Simulation summary

an isolated pair of neutral Ca and Pd atoms, lowest electronic state found, relative to the separate atoms; scalar-relativistic CCSD(T) (remark: not checked against measurements); pair potential V(r) at r = 0.7 Å 539.2 eV; pair potential V(r) at r = 0.8 Å 312.2 eV; pair potential V(r) at r = 0.9 Å 186.9 eV; pair potential V(r) at r = 1 Å 115.5 eV; pair potential V(r) at r = 1.1 Å 72.69 eV; pair potential V(r) at r = 1.2 Å 45.75 eV
pair of neutral Cr and Ir atoms in vacuum, lowest-energy electronic solution found, vs. two non-interacting atoms; scalar-relativistic Hartree-Fock (remark: not checked against measurements); pair potential V(r) at r = 0.3 Å 10219.0 eV; pair potential V(r) at r = 0.35 Å 6804.0 eV; pair potential V(r) at r = 0.4 Å 4627.3 eV; pair potential V(r) at r = 0.45 Å 3236.1 eV; pair potential V(r) at r = 0.5 Å 2328.4 eV; pair potential V(r) at r = 0.6 Å 1273.3 eV
pair of neutral Ge and Se atoms in vacuum, lowest-energy electronic solution found, vs. two non-interacting atoms; scalar-relativistic r²SCAN (remark: not checked against measurements); pair potential V(r) at r = 0.25 Å 11011.1 eV; pair potential V(r) at r = 0.3 Å 7175.1 eV; pair potential V(r) at r = 0.35 Å 4754.8 eV; pair potential V(r) at r = 0.4 Å 3305.2 eV; pair potential V(r) at r = 0.45 Å 2371.3 eV; pair potential V(r) at r = 0.5 Å 1724.3 eV
pair of neutral Y and In atoms in vacuum, lowest-energy electronic solution found, vs. two non-interacting atoms; scalar-relativistic r²SCAN (remark: not checked against measurements); pair potential V(r) at r = 2.2 Å 1.455 eV; pair potential V(r) at r = 2.4 Å -0.225 eV; pair potential V(r) at r = 2.6 Å -1.091 eV
pair of neutral P and Nb atoms in vacuum, lowest-energy electronic solution found, vs. two non-interacting atoms; scalar-relativistic ωB97M-V (remark: not checked against measurements); pair potential V(r) at r = 1.1 Å 69.77 eV; pair potential V(r) at r = 1.2 Å 43.68 eV; pair potential V(r) at r = 1.3 Å 27.15 eV; pair potential V(r) at r = 1.4 Å 16.42 eV; pair potential V(r) at r = 1.5 Å 8.861 eV; pair potential V(r) at r = 1.6 Å 3.794 eV
pair of neutral Sr and Bi atoms in vacuum, lowest-energy electronic solution found, vs. two non-interacting atoms; scalar-relativistic r²SCAN (remark: not checked against measurements); pair potential V(r) at r = 0.35 Å 10674.1 eV; pair potential V(r) at r = 0.4 Å 7368.2 eV; pair potential V(r) at r = 0.45 Å 5172.9 eV; pair potential V(r) at r = 0.5 Å 3704.9 eV; pair potential V(r) at r = 0.6 Å 2046.8 eV; pair potential V(r) at r = 0.7 Å 1211.9 eV
an isolated pair of neutral Al and Pt atoms, lowest electronic state found, relative to the separate atoms; scalar-relativistic ωB97M-V (remark: not checked against measurements; lacks spin-orbit coupling, which matters here); pair potential V(r) at r = 1.5 Å 8.161 eV; pair potential V(r) at r = 1.6 Å 3.365 eV; pair potential V(r) at r = 1.8 Å -1.672 eV; pair potential V(r) at r = 2 Å -3.491 eV
pair of neutral P and Ca atoms in vacuum, lowest-energy electronic solution found, vs. two non-interacting atoms; scalar-relativistic PBE0 (remark: not checked against measurements); pair potential V(r) at r = 0.45 Å 945.2 eV; pair potential V(r) at r = 0.5 Å 707.6 eV; pair potential V(r) at r = 0.6 Å 428.4 eV; pair potential V(r) at r = 0.7 Å 282.0 eV; pair potential V(r) at r = 0.8 Å 190.9 eV; pair potential V(r) at r = 0.9 Å 125.8 eV
an isolated pair of neutral V and Hf atoms, lowest electronic state found, relative to the separate atoms; scalar-relativistic CCSD(T) (remark: not checked against measurements; lacks spin-orbit coupling, which matters here; less sure, as one determinant describes the pair poorly); pair potential V(r) at r = 1.5 Å 7.715 eV; pair potential V(r) at r = 1.6 Å 3.304 eV; pair potential V(r) at r = 1.8 Å -0.425 eV; pair potential V(r) at r = 2 Å -1.370 eV
pair of neutral H and La atoms in vacuum, lowest-energy electronic solution found, vs. two non-interacting atoms; scalar-relativistic r²SCAN (remark: not checked against measurements; r2SCAN's free La atom has a configuration that isn't the lowest in CCSD(T)); pair potential V(r) at r = 0.45 Å 189.3 eV; pair potential V(r) at r = 0.5 Å 145.0 eV; pair potential V(r) at r = 0.6 Å 88.10 eV; pair potential V(r) at r = 0.7 Å 54.42 eV; pair potential V(r) at r = 0.8 Å 33.78 eV; pair potential V(r) at r = 0.9 Å 20.97 eV
pair of neutral Co and Ta atoms in vacuum, lowest-energy electronic solution found, vs. two non-interacting atoms; scalar-relativistic LDA (remark: not checked against measurements); pair potential V(r) at r = 0.7 Å 682.6 eV; pair potential V(r) at r = 0.8 Å 374.4 eV; pair potential V(r) at r = 0.9 Å 211.2 eV
pair of neutral Cd and Hg atoms in vacuum, lowest-energy electronic solution found, vs. two non-interacting atoms; scalar-relativistic CCSD(T) (remark: not checked against measurements); pair potential V(r) at r = 0.9 Å 507.3 eV; pair potential V(r) at r = 1 Å 326.0 eV; pair potential V(r) at r = 1.1 Å 212.6 eV; pair potential V(r) at r = 1.2 Å 140.9 eV; pair potential V(r) at r = 1.3 Å 94.25 eV; pair potential V(r) at r = 1.4 Å 62.63 eV